amorphous HfO₂ with 6.7 OH per 100 Å² of surface, reaction [C6H6N]* + HfCl4 → Cl* + [C6H6N]HfCl3 at a full inhibitor layer of aniline (bound by aniline + OH* → C6H6N* + H2O; 4.2 per nm²), less one molecule per cell,, lateral cell area 1.19 nm², under 10 Pa of gas | transition-state theory on r²SCAN+rVV10 (remark: not checked against measurements; from a constrained structure, not a true saddle; one patch of a glass that a learned potential made; the products lie above the transition state; with estimated vibrations) | log10 of the net rate per site in s⁻¹, ignoring competing reactions (150 °C): 0.6 | log10 of the net rate per site in s⁻¹, ignoring competing reactions (250 °C): 0.2 | log10 of the net rate per site in s⁻¹, ignoring competing reactions (350 °C): 0.0
bare Ru(0001), reaction C3H7O* + H2 → iPrOH + H* at a full inhibitor layer of isopropanol (bound by iPrOH → C3H7O* + ½ H2; 3.8 per nm²), 1.57 nm² cell | rev-vdW-DF2//r²SCAN+rVV10 (remark: r2SCAN+rVV10 missed its lab check on layers' densities and losses; a lower path may exist; the adsorbed molecule has a nearly broken bond) | activation barrier (from the adsorbed state): 0.56 eV
bare Cu(111), reaction AlMe2(OiPr) → C5H12AlO* + H* (by C-H scission; AlMe2(OiPr) = isopropoxodimethylaluminium) at a full inhibitor layer of acetylacetone (enol) (bound by Hacac → C5H7O2* + ½ H2; 2.7 per nm²), 1.48 nm² cell, gas at 10 Pa | transition-state theory on rev-vdW-DF2//r²SCAN+rVV10 (remark: not checked against measurements; the inhibitors move aside, over an unknown barrier; with estimated vibrations) | log10 of the rate constant of the reaction from the adsorbed state in s⁻¹ (250 °C): -6.3
amorphous SiO₂ with 4.1 OH per 100 Å² of surface, reaction O-[C10H23Si]* + MoCl5 → O-MoCl4* + [C10H23Si]Cl at a full inhibitor layer of (dimethylamino)dimethyl(octyl)silane (bound by SiMe2(nOct)(NMe2) + H* → SiC10H23* + C2H7N; 2.8 per nm²), less one molecule per cell,, surface cell area 1.45 nm² | rev-vdW-DF2//r²SCAN+rVV10 (remark: not checked against measurements; one patch of a glass that a learned potential made; the reference layer relaxed to a lower form; the slab has a lower form) | transition-state energy (relative to the separated reactants): 2.29 eV | activation barrier (from the adsorbed state): 2.90 eV | reaction energy (from the separated reactants to the adsorbed products): 0.94 eV | reaction energy (from the separated reactants to the separated products): 0.76 eV
pristine TiN(100), reaction MoO2Cl2 → MoO2Cl2* (between the inhibitors) at a full inhibitor layer of isopropanol (bound by iPrOH → C3H7O* + ½ H2; 5.0 per nm²), less one molecule per cell,, surface cell area 1.78 nm² | r²SCAN+rVV10 (remark: not checked against measurements; a lower path may exist; the top may be a constrained point on the way into the layer) | transition-state energy (relative to the separated reactants): -0.88 eV | activation barrier (from the adsorbed state): 1.14 eV
W (110), bare, tris(cyclopentadienyl)lanthanum adsorbed on a full inhibitor layer of butanethiol (bound by BuSH → C4H9S* + ½ H2; 6.1 per nm²), less one molecule per cell,, surface cell area 1.48 nm² | transition-state theory on optB88-vdW//r²SCAN+rVV10 (remark: not checked against measurements; the reference layer relaxed to a lower form; with estimated vibrations) | Arrhenius activation energy of molecular desorption (250 °C): 0.91 eV | log10 of the rate constant of molecular desorption in s⁻¹ (150 °C): 6.7 | log10 of the rate constant of molecular desorption in s⁻¹ (250 °C): 8.8 | log10 of the rate constant of molecular desorption in s⁻¹ (350 °C): 10.2
clean c-TaN(100), distorted, reaction Hf(NMe2)4 → Hf(NMe2)3* + NMe2* (Hf(NMe2)4 = tetrakis(dimethylamido)hafnium) at a full inhibitor layer of aniline (bound by aniline → C6H6N* + ½ H2; 3.9 per nm²), lateral cell area 1.54 nm², under 10 Pa of gas | transition-state theory on optB88-vdW//r²SCAN+rVV10 (remark: not checked against measurements; a structure isn't fully relaxed; from a constrained structure, not a true saddle; its electronic state is in doubt; the final products' energy is unknown; the ideal slab's distortion is peculiar to this cell; with estimated vibrations) | log10 of the net rate per site in s⁻¹, ignoring competing reactions (150 °C): -45.8 | log10 of the net rate per site in s⁻¹, ignoring competing reactions (250 °C): -38.4 | log10 of the net rate per site in s⁻¹, ignoring competing reactions (350 °C): -33.3
Pt (111), bare, (cyclopentadienyl)tris(dimethylamido)hafnium adsorbed, lateral cell area 1.07 nm², under 10 Pa of gas | transition-state theory on r²SCAN+rVV10 (remark: its electronic state is in doubt) | log10 of the equilibrium fractional coverage by the intact molecule, ignoring reactions (250 °C): 0.0
OH-covered wurtzite CoO(0001) (5.7 bridging OH/nm²) as a model for the native oxide on Co, reaction [C4H9S]* + Ru(tmm)(CO)3 → [C4H9S]Ru(tmm)(CO)2* + CO (Ru(tmm)(CO)3 = tricarbonyl(trimethylenemethane)ruthenium) at a full inhibitor layer of butanethiol (bound by BuSH + OH* → C4H9S* + H2O; 5.7 per nm²), lateral cell area 1.40 nm², under 10 Pa of gas | transition-state theory on optB88-vdW//r²SCAN+rVV10 (remark: not checked against measurements; from a constrained structure, not a true saddle; the final products' energy is unknown; this method nearly closes the oxide's gap; with estimated vibrations) | log10 of the net rate per site in s⁻¹, ignoring competing reactions (150 °C): -74.1 | log10 of the net rate per site in s⁻¹, ignoring competing reactions (250 °C): -60.0 | log10 of the net rate per site in s⁻¹, ignoring competing reactions (350 °C): -50.5
Mo(110)-(2×1)-O (0.5 ML, threefold hollow sites), reaction Hf(NMe2)4 → C8H23HfN4* + H* (by C-H scission, on the surface's metal atoms; Hf(NMe2)4 = tetrakis(dimethylamido)hafnium) at a full inhibitor layer of butanethiol (bound by BuSH → C4H9S* + ½ H2; 5.0 per nm²), less one molecule per cell,, surface cell area 1.82 nm² | r²SCAN+rVV10 (remark: not checked against measurements; an unconfirmed saddle; the inhibitors move aside, over an unknown barrier; the reference layer relaxed to a lower form) | transition-state energy (relative to the separated reactants): 0.74 eV | activation barrier (from the adsorbed state): 1.46 eV | shift of the transition-state energy by the inhibitor (inhibited less uninhibited surface, each at its best site): 3.29 eV